Calculated properties

| crystal | case | method | remark | direction-averaged optical permittivity |
|---|---|---|---|---|
| tetragonal P42/nmc ZrO$_{2}$ with Y substituting 6.25% of the cation sites and Cl substituting 3.12% of the anion sites | stress-free, one quasi-random Zr30Y2O62Cl2 cell | HSE | not checked against measurements; the tetragonal cell is distorted, and is tetragonal only on average | 4.63 |
| polar orthorhombic (Pca21) HfO2 with Sc on 9.38% of the cation sites and V on 9.38% of the cation sites | stress-free, one quasi-random Hf26Sc3V3O64 cell | r²SCAN | not checked against measurements | 5.02 |
| t-phase Hf$_{0.75}$Zr$_{0.25}$O$_{2}$ (P42/nmc) with 12.5% Sc (cation-site basis) and 3.12% compensating O vacancies (O-site basis) | stress-free, one quasi-random Hf21Zr7Sc4O62 cell | HSE | not checked against measurements; the tetragonal cell is distorted, and is tetragonal only on average | 4.44 |
| m-ZrO$_{2}$ (space group P21/c) with substitutional La at 6.25% and Sc at 6.25% of cation sites plus charge-compensating vacancies at 3.12% of O sites | stress-free, one quasi-random Zr28La2Sc2O62 cell | GGA-PBEsol | not checked against measurements | 5.19 |
| HfO$_{2}$:(Mg,W) in the polar Pca2₁ phase, on 3.12% and 3.12% of cation sites respectively | stress-free, one quasi-random Hf30MgWO64 cell | LDA | not checked against measurements | 5.22 |
| tetragonal P42/nmc HfO$_{2}$ with La substituting 3.12% of the cation sites and H substituting 1.56% of the anion sites | stress-free, one quasi-random Hf31LaO63H cell | r²SCAN | not checked against measurements; the tetragonal cell is distorted, and is tetragonal only on average; the cell is held, and may deform if free | 4.72 |
| Ca-substituted polar orthorhombic Hf$_{0.25}$Zr$_{0.75}$O$_{2}$ with Ca on 6.25% of cation sites and 3.12% of the O sites vacant to compensate it | stress-free, one quasi-random Zr23Hf7Ca2O62 cell | r²SCAN | not checked against measurements | 4.81 |
| Al-substituted polar orthorhombic Hf$_{0.25}$Zr$_{0.75}$O$_{2}$ with Al on 6.25% of cation sites and 1.56% of the O sites vacant to compensate it | stress-free, one quasi-random Zr23Hf7Al2O63 cell | LDA | not checked against measurements | 5.30 |
| tetragonal (P42/nmc) ZrO2 with Ge on 6.25% of the cation sites and Ti on 6.25% of the cation sites | stress-free, one quasi-random Zr28Ge2Ti2O64 cell | r2SCAN+rVV10 | not checked against measurements | 5.11 |
| tetragonal P42/nmc ZrO$_{2}$ with Sc substituting 6.25% of the cation sites and H substituting 3.12% of the anion sites | stress-free, one quasi-random Zr30Sc2O62H2 cell | GGA-PBEsol | not checked against measurements | 5.59 |
| monoclinic Hf$_{0.5}$Zr$_{0.5}$O$_{2}$ (P21/c) alloyed with Si and Ce at 6.25% and 6.25% of the metal sites, respectively | stress-free, one quasi-random Hf14Zr14Si2Ce2O64 cell | GGA-PBEsol | not checked against measurements | 5.15 |
| polar orthorhombic (Pca21) Hf0.5Zr0.5O2 with S on 1.56% of the anion sites | stress-free, one quasi-random Hf16Zr16O63S cell | r2SCAN+rVV10 | not checked against measurements | 5.00 |